Crystal	Space group	Theory	Remark	Result
Ta4AlGe	I422	PET-MAD-S 1.6 (machine-learned potential)	-	elastic stiffness constant C44 107.8 GPa; VRH Poisson's ratio 0.265; longitudinal wave velocity of the polycrystalline aggregate 4.715 km s⁻¹; S-wave velocity of the polycrystalline material 2.664 km s⁻¹; θ_D^el 344.6 K
K2CaCdSb2	P-4m2	PET-MAD-S 1.6 (machine-learned potential)	-	elastic stiffness constant C44 10.46 GPa; VRH Poisson's ratio 0.243; longitudinal wave velocity of the polycrystalline aggregate 3.262 km s⁻¹; S-wave velocity of the polycrystalline material 1.901 km s⁻¹; θ_D^el 192.5 K
Mg2Cd3ZnS6	P-4m2	PET-MAD-S 1.6 (machine-learned potential)	-	elastic stiffness constant C44 29.16 GPa; VRH Poisson's ratio 0.356; longitudinal wave velocity of the polycrystalline aggregate 4.812 km s⁻¹; S-wave velocity of the polycrystalline material 2.276 km s⁻¹; θ_D^el 266.6 K
SrRu3Ga2	P6/mmm	PET-OMat-S (machine-learned potential)	-	elastic stiffness constant C44 67.71 GPa; VRH Poisson's ratio 0.339; longitudinal wave velocity of the polycrystalline aggregate 4.803 km s⁻¹; S-wave velocity of the polycrystalline material 2.373 km s⁻¹; θ_D^el 302.5 K
TiRhAl2	P4mm	r²SCAN	-	elastic stiffness constant C44 114.5 GPa
WMo6	R-3m	PET-OMat-S (machine-learned potential)	-	elastic stiffness constant C44 129.4 GPa; VRH Poisson's ratio 0.301; longitudinal wave velocity of the polycrystalline aggregate 5.999 km s⁻¹; S-wave velocity of the polycrystalline material 3.198 km s⁻¹; θ_D^el 423.6 K
WFeCoSi	F-43m	HSE	-	elastic stiffness constant C44 132.6 GPa; maximum site-projected spin moment 1.822 Bohr magnetons; VRH Poisson's ratio 0.324; longitudinal wave velocity of the polycrystalline aggregate 5.791 km s⁻¹; S-wave velocity of the polycrystalline material 2.953 km s⁻¹; θ_D^el 428.9 K
HfNb4	R-3m	PET-OMAD-S (machine-learned potential)	-	elastic stiffness constant C44 25.86 GPa; VRH Poisson's ratio 0.440; longitudinal wave velocity of the polycrystalline aggregate 3.916 km s⁻¹; S-wave velocity of the polycrystalline material 1.286 km s⁻¹; θ_D^el 165.6 K
Ti4NiCu	P4/mmm	PET-OMat-S (machine-learned potential)	-	elastic stiffness constant C44 82.22 GPa; VRH Poisson's ratio 0.317; longitudinal wave velocity of the polycrystalline aggregate 5.861 km s⁻¹; S-wave velocity of the polycrystalline material 3.033 km s⁻¹; θ_D^el 409.5 K
Sc3Ir2Cu	P4/mmm	PET-OMAD-S (machine-learned potential)	-	elastic stiffness constant C44 75.53 GPa; VRH Poisson's ratio 0.293; longitudinal wave velocity of the polycrystalline aggregate 4.629 km s⁻¹; S-wave velocity of the polycrystalline material 2.504 km s⁻¹; θ_D^el 327.6 K
Mg2HgZn2Se5	R3m	PET-OMat-S+D3(BJ) (machine-learned potential)	-	elastic stiffness constant C44 13.82 GPa; VRH Poisson's ratio 0.355; longitudinal wave velocity of the polycrystalline aggregate 3.856 km s⁻¹; S-wave velocity of the polycrystalline material 1.829 km s⁻¹; θ_D^el 208.8 K
Ba2In2O5	P4/mmm	MACE-MPA-0 (machine-learned potential)	-	elastic stiffness constant C44 37.57 GPa; VRH Poisson's ratio 0.344
Ti2NiAl3	P3m1	PET-OMat-S (machine-learned potential)	-	elastic stiffness constant C44 43.25 GPa; VRH Poisson's ratio 0.331; longitudinal wave velocity of the polycrystalline aggregate 5.964 km s⁻¹; S-wave velocity of the polycrystalline material 2.997 km s⁻¹; θ_D^el 401.6 K
CaMgAu2Ga	I-4m2	MACE-MPA-0 (machine-learned potential)	-	elastic stiffness constant C44 20.74 GPa; VRH Poisson's ratio 0.404
KNaAg2Te2	P-3m1	MACE-MPA-0 (machine-learned potential)	-	elastic stiffness constant C44 10.36 GPa; VRH Poisson's ratio 0.288; longitudinal wave velocity of the polycrystalline aggregate 2.917 km s⁻¹; S-wave velocity of the polycrystalline material 1.593 km s⁻¹; θ_D^el 171.7 K
GaAl2P2As	I-4m2	GFN1-xTB (tight binding)	-	elastic stiffness constant C44 45.37 GPa; VRH Poisson's ratio 0.281; calculated Vickers hardness (empirical relation) 5.277 GPa; longitudinal wave velocity of the polycrystalline aggregate 5.893 km s⁻¹; S-wave velocity of the polycrystalline material 3.250 km s⁻¹; θ_D^el 386.0 K
SrLuPt2Ga2	P-3m1	MACE-MPA-0 (machine-learned potential)	-	elastic stiffness constant C44 28.36 GPa; VRH Poisson's ratio 0.314; longitudinal wave velocity of the polycrystalline aggregate 3.425 km s⁻¹; S-wave velocity of the polycrystalline material 1.786 km s⁻¹; θ_D^el 212.6 K
PtSn3S8	R-3m	PET-MAD-S 1.6 (machine-learned potential)	-	elastic stiffness constant C44 27.54 GPa; VRH Poisson's ratio 0.243; longitudinal wave velocity of the polycrystalline aggregate 4.209 km s⁻¹; S-wave velocity of the polycrystalline material 2.453 km s⁻¹; θ_D^el 284.9 K
Mg6AuZn	I4/mmm	PET-OMat-S (machine-learned potential)	-	elastic stiffness constant C44 35.69 GPa; VRH Poisson's ratio 0.294; longitudinal wave velocity of the polycrystalline aggregate 4.111 km s⁻¹; S-wave velocity of the polycrystalline material 2.222 km s⁻¹; θ_D^el 270.3 K
CaMgZn	I4mm	PET-OMat-S (machine-learned potential)	-	elastic stiffness constant C44 25.32 GPa; VRH Poisson's ratio 0.234; longitudinal wave velocity of the polycrystalline aggregate 4.441 km s⁻¹; S-wave velocity of the polycrystalline material 2.616 km s⁻¹; θ_D^el 297.0 K
Cu2ZnHfSe4	I-4	PET-OMAD-S (machine-learned potential)	-	elastic stiffness constant C44 20.81 GPa; VRH Poisson's ratio 0.391; longitudinal wave velocity of the polycrystalline aggregate 3.740 km s⁻¹; S-wave velocity of the polycrystalline material 1.585 km s⁻¹; θ_D^el 189.3 K
Zn5S4Se	I-4	PET-OMAD-S (machine-learned potential)	-	elastic stiffness constant C44 45.12 GPa; VRH Poisson's ratio 0.307; longitudinal wave velocity of the polycrystalline aggregate 5.084 km s⁻¹; S-wave velocity of the polycrystalline material 2.681 km s⁻¹; θ_D^el 329.8 K
MgZnGe2As4	I-4	PET-OMat-S (machine-learned potential)	-	elastic stiffness constant C44 39.02 GPa; VRH Poisson's ratio 0.267; longitudinal wave velocity of the polycrystalline aggregate 4.562 km s⁻¹; S-wave velocity of the polycrystalline material 2.573 km s⁻¹; θ_D^el 293.1 K
TiPd2In	Fm-3m	GGA-PBEsol	-	elastic stiffness constant C44 70.48 GPa; VRH Poisson's ratio 0.411
AgCuAl2	R3m	EAM (force field)	doubtful: it relaxed to a cell whose proportions differ from the given one's by over 8%	elastic stiffness constant C44 26.72 GPa; VRH Poisson's ratio 0.360; longitudinal wave velocity of the polycrystalline aggregate 5.136 km s⁻¹; S-wave velocity of the polycrystalline material 2.405 km s⁻¹; θ_D^el 322.0 K
PbSi4C5	P3m1	GGA-PBEsol	-	elastic stiffness constant C44 105.9 GPa; VRH Poisson's ratio 0.205; longitudinal wave velocity of the polycrystalline aggregate 8.286 km s⁻¹; S-wave velocity of the polycrystalline material 5.045 km s⁻¹; θ_D^el 730.8 K
Cu2SnBr6	R-3	vdW-DF2	-	elastic stiffness constant C44 3.47 GPa; VRH Poisson's ratio 0.302
Ti2WNi	P4/mmm	EAM (force field)	doubtful: it relaxed to a cell whose proportions differ from the given one's by over 8%	elastic stiffness constant C44 97.11 GPa; VRH Poisson's ratio 0.324; longitudinal wave velocity of the polycrystalline aggregate 5.258 km s⁻¹; S-wave velocity of the polycrystalline material 2.683 km s⁻¹; θ_D^el 358.3 K
B3P2N	P3m1	PET-OMAD-S (machine-learned potential)	-	elastic stiffness constant C44 140.2 GPa; VRH Poisson's ratio 0.231; calculated Vickers hardness (empirical relation) 19.68 GPa; longitudinal wave velocity of the polycrystalline aggregate 10.93 km s⁻¹; S-wave velocity of the polycrystalline material 6.465 km s⁻¹; θ_D^el 1002 K
Cd2Zn4SeTe5	P3m1	PET-OMAD-S (machine-learned potential)	-	elastic stiffness constant C44 17.24 GPa; VRH Poisson's ratio 0.318; longitudinal wave velocity of the polycrystalline aggregate 3.545 km s⁻¹; S-wave velocity of the polycrystalline material 1.833 km s⁻¹; θ_D^el 198.7 K
LaTi2Mn3	P4/mmm	MACE-MPA-0 (machine-learned potential)	-	elastic stiffness constant C44 38.60 GPa; VRH Poisson's ratio 0.244; longitudinal wave velocity of the polycrystalline aggregate 4.436 km s⁻¹; S-wave velocity of the polycrystalline material 2.580 km s⁻¹; θ_D^el 331.7 K
Cu4Ag4Ge	I4/mmm	SevenNet-0 (machine-learned potential)	-	elastic stiffness constant C44 24.27 GPa; max. Γ phonon freq. (computed cell) 177.9 cm-1; mixing enthalpy with respect to I4/mmm Cu8Ge and I4/mmm Ag8Ge 86.81 meV/atom; VRH Poisson's ratio 0.413; longitudinal wave velocity of the polycrystalline aggregate 3.777 km s⁻¹; S-wave velocity of the polycrystalline material 1.453 km s⁻¹